Computed values

Within r2SCAN+rVV10, cesium calcium aluminum telluride (CsCaAlTe₃) (Cmcm) is found to have a normalized first moment of the occupied Te 5p projected density of states about the VBM of -1.72 eV.

Ba8Ti3Nb4O24 (P3m1) was studied in HSE06, where its theoretical minimum direct band gap equals 3.56 eV and its theoretical band gap including spin-orbit coupling equals 3.56 eV.

Within r2SCAN, lead cerium vanadium oxide (PbCeV₂O₈) (I4̄m2) is found to have a Ce 4f orbital occupancy per atom of 0.9, a normalized first moment of the occupied Ce 4f projected density of states about the VBM of -2.22 eV, a V 3d orbital occupancy per atom of 2.9, a normalized first moment of the occupied V 3d projected density of states about the VBM of -3.89 eV, an O 2p orbital occupancy per atom of 4.7 and a normalized first moment of the occupied O 2p projected density of states about the VBM of -2.92 eV.

Within r2SCAN+rVV10, FeTaSe4 (Pmn21) is found to have an average Fe Bader charge of 0.64 e, an average Ta Bader charge of 1.79 e and an average Se Bader charge of -0.61 e.

intermetallic LaPdAg₄ (F4̄3m) was studied in r2SCAN (remark: metallic, and in good metals electrons carry most of the heat), where its ratio of bulk to shear moduli (K/G) equals 3.45, its longitudinal elastic wave velocity (vl) equals 3.71 km/s, its shear wave velocity equals 1.70 km/s, its vm equals 1.91 km/s, its Debye temperature TD equals 210 K and its minimum lattice contribution to the thermal conductivity equals 0.54 W/mK.

silver selenide (Ag₃Se₂) (C2/m) was studied in r2SCAN, where its V/N equals 20.4 A^3/atom.

Within r2SCAN, ordered Ga₀.₇₅Al₀.₂₅P (I4̄2m) is found to have an elastic constant C11 of 141 GPa, an elastic constant C12 of 62.4 GPa, an elastic constant C13 of 62.4 GPa, an elastic constant C33 of 141 GPa, an elastic constant C44 of 71.2 GPa and an elastic constant C66 of 71.2 GPa.

intermetallic Ca₃AgSn₁₂ (P4/mmm) was studied in r2SCAN, where its V/N equals 26.3 A^3/atom.